a-InGaZnO₄ cooled at a rate of 270 × 10¹² K/s, O atom (bonded to 2 In, 1 Ga and 1 Zn; 3.39 Å from the defect) at an O vacancy holding two H (charge 0; as two H on metals; the missing O was bonded to 2 In, 1 Ga and 1 Zn; nearest metals Ga at 1.8 Å, In at 2.2 Å, In at 2.3 Å, Zn at 2.3 Å and In at 3.6 Å)
functional: HSE06 on r²SCAN geometries
remark: such values missed their lab check; a learned potential made the glass
¹⁷O QCC (C_Q): 0.82 MHz